First-principles data

[HSE12s] Ta4WRu, (110) film, about 9 Å thick, with Fe for the outermost Ru: calculated band gap = 0.00 eV
[SevenNet-0 (machine-learned potential)] RuZnO4 [P2/c]: formation energy = -0.97 eV per atom
[r2SCAN meta-GGA] Ge3Zr, thin film exposing the (001) face, thickness ~10 Å, Sc replacing the outermost Zr atoms: density of states within about 0.2 eV of the Fermi level = 0.397 states/eV per atom
[MACE-MPA-0 (machine-learned potential)] Ni2Pd13 [P-1]: bulk modulus = 150 GPa
[EAM (force field)] TiNi5 [Cmmm], (010) surface, 10.5 Å film: surface energy = 1.84 J/m²
[r2SCAN meta-GGA] LiRhSnZr [F-43m]: lattice constant a = 6.442 Å
[N12-SX] CdPb2Te3 [P-3m1], (10-10) face, d_slab = 11.6 Å: electron affinity = 3.83 eV
[DD-r2SCANH] cation-ordered rock-salt lithium orthoniobate, Pb_Li center, 1 of 12 replaced: calculated widest gap near the Fermi level = 2.832 eV, calculated gap between filled and empty levels = 1.897 eV, net spin moment of the cell = 1 μB, largest spin moment on one atom = 0.581 μB
[r2SCAN+D3(BJ)-ATM] Al2SrTe4 [Cccm], Si_Al center, 1 of 8 replaced (remark: doubtful: it includes the strain energy of another functional's geometry): substitution energy = 2.12 eV
[HLE17] Sc2AsS [R-3m]: density of states within about 0.2 eV of the Fermi level = 0.481 states/eV per atom, mean Fermi velocity = 4.895 10⁵ m/s
[v2-sregTM] AsMgPd2, thin film exposing the (001) face, approximately 8 Å thick, indexed in the ordered unit cell, with In on the outermost Mg sites: density of states within about 0.2 eV of the Fermi level = 0.467 states/eV per atom
[DFT (PBEsol)] CdHg4S2Se3 [Imm2], (100) surface, 6.4 Å film: surface energy = 0.27 J/m²